DFT results

Calculations on cleavage through a sheet of Mg on Mo sites in the (100) plane of Mo (Im-3m) (2.52 Mg per nm² or 1 per 4 primitive cells of the plane, neutral cell, cut between atomic planes 1.58 Å apart) with DFT (r2SCAN) (remark: r2SCAN probably overstates the clean faces' magnetism) yield a rigid-body separation energy E_sep at a crack opening of 0.25 Å of 0.402 J m-2, a rigid-body separation energy E_sep at a crack opening of 0.45 Å of 1.058 J m-2, a rigid-body separation energy E_sep at a crack opening of 0.61 Å of 1.661 J m-2, a rigid-body separation energy E_sep at a crack opening of 0.65 Å of 1.814 J m-2, a rigid-body separation energy E_sep at a crack opening of 0.9 Å of 2.739 J m-2 and a rigid-body separation energy E_sep at a crack opening of 1.4 Å of 4.219 J m-2.